First-principles data

r²SCAN gives CoAl2 in Fm-3m a softest optical mode frequency at q = 0 (negative if unstable) of 280.9 cm^-1.

EAM (force field) gives Ta4Pd in I4/m (at 5 GPa) a mean atomic volume of 17.4 Å³/atom.

rev-vdW-DF2 predicts that GeSb2SeTe3 in Pm (-1% biaxial strain in the (001) plane) has an elastic strain energy of 1.387 meV per atom and a ⟨σ∥⟩ (tension positive) of -0.744 GPa.

MN15 predicts that BSe in R3m has a calculated E_gap of 4.23 eV.

OFR2 gives Ta4Au in Fmmm a D(E) averaged from about 0.2 eV below to about 0.2 eV above EF of 0.965 states/eV per atom.

rev-vdW-DF2+SOC gives TiMnIr6 in P-6m2 a magnetization M of 0.15 μ_B/atom.

PET-MAD-S 1.6 (machine-learned potential) gives SrCuAsF in P4/nmm a softest optical mode frequency at q = 0 (negative if unstable) of 75.59 cm^-1.

HSE06 gives SrPtPb in P213 a D(E) averaged from about 0.4 eV below to about 0.4 eV above EF of 0.371 states/eV per atom.